| crystal | space group | functional | volume [Å³ per atom] |
|---|---|---|---|
| Pt6PbSn | I4/mmm, #139 | DFT-r2SCAN | 18.5 |
| CsSc16Hf12B6S24 | P-6m2, #187 | r²SCAN+rVV10 | 16.9 |
| BaSi7P10 | P1, #1 | r²SCAN+rVV10 | 20.4 |
| Ru2ZnSn | P4/mmm, #123 | r²SCAN+rVV10 | 14.7 |
| Al17P18H3 | Cm, #8 | DFT-r2SCAN | 19.7 |
| KSr4Ti2Ta6Ru16Sn8 | I4mm | r²SCAN+rVV10 | 20.2 |
| CsGa3Th3Te3 | P-31m, #162 | DFT-r2SCAN | 34.0 |
| PbNb8O21 | P2/c | DFT-r2SCAN | 12.4 |
| KBi2OS2Cl | P4/nmm, #129 | r²SCAN+rVV10 | 23.4 |
| Li2Mg2SiTeS4 | Imm2, #44 | DFT-r2SCAN | 22.6 |
| Ba12Ni2Bi5Te | Pm, #6 | r²SCAN+rVV10 | 40.2 |
| Y2V2O7 | Fd-3m, #227 | r²SCAN+U | 11.4 |